Simulation summary

an O vacancy with 2 N in place of 2 O beside it near the interface of amorphous SiO2 on amorphous InGaZnO4, 6.4 Å into the amorphous InGaZnO4 from interface 1 by HISS (remark: one site in one model; one charge is only metastable; the defect moves or rebonds away from this site; a nearby site is lower; a lower state of another sort isn't counted; includes a wider rearrangement of the stack; an unsure charge correction; the same calculation in HSE06 missed its lab check) => thermodynamic transition level ε(+5/+4) relative to the valence band maximum of amorphous InGaZnO₄ 5.58 eV
V_O + N near the interface of a-Al₂O₃ on a-InGaZnO₄, 1.6 Å from interface 2 on the amorphous InGaZnO₄ side by DFT (r2SCAN) (remark: one site in one model; one charge is only metastable; the glass itself may hold the carrier; includes a wider rearrangement of the stack; an unsure charge correction; the same calculation in HSE06 missed its lab check) => thermodynamic transition level ε(+4/+3) relative to the valence band maximum of amorphous InGaZnO₄ 1.76 eV, thermodynamic transition level ε(+3/+2) relative to the valence band maximum of amorphous InGaZnO₄ 2.17 eV
interstitial O atom in the vicinity of the a-HfO₂/a-InGaZnO₄ interface, 0.0 Å from interface 1 on the amorphous HfO₂ side, 2 O neighbours at q = +2, 1 Ga, 1 Hf and 1 Zn neighbours at q = -2 by TASK (remark: one site in one model; a metastable level in HSE06; includes a wider rearrangement of the stack; the defect moves or rebonds away from this site; the same calculation in HSE06 missed its lab check) => thermodynamic transition level ε(0/-1) relative to the valence band maximum of amorphous InGaZnO₄ 1.90 eV